DFT results

Within PBEsol+D3(BJ), Mg₆PbO₈ (Fm3̄m) is found to have a lowest optical phonon at the zone centre (negative if imaginary) of 146.7 cm⁻¹, a mean electronic relative permittivity of 3.568, a long-wavelength refractive index (mean over directions) of 1.889 and a birefringence (extraordinary less ordinary index) of 0.000.
CaMgO₂ (calcium magnesium oxide) (P3₁21) was studied in DFT-PBEsol, where its lowest optical phonon at the zone centre (negative if imaginary) equals 48.12 cm⁻¹, its mean electronic relative permittivity equals 3.367, its long-wavelength refractive index (mean over directions) equals 1.835 and its birefringence (extraordinary less ordinary index) equals 0.010.
Within DFT-r2SCAN, CdZn₄S₄Se (R3m) is found to have a lowest optical phonon at the zone centre (negative if imaginary) of 33.01 cm⁻¹ and a lattice thermal conductivity across the c axis at 300 K of 7.867 W/(m K).
HfTiRu2 (Fm-3m) (+2.4% biaxial strain in the (001) plane, other dimensions held) was studied in DFT-PBEsol, where its lowest optical phonon at the zone centre (negative if imaginary) equals 161.8 cm⁻¹.